DFT results

PET-OMat-S (machine-learned potential) predicts that neutral v_Sb (site 3 of 5) in BiSb5S4Te5 (space group P1) (30-atom host supercell, chemical potentials taken from the elemental phases) (remark: doubtful: it includes the strain energy of another functional's geometry) has a formation energy of 1.57 eV.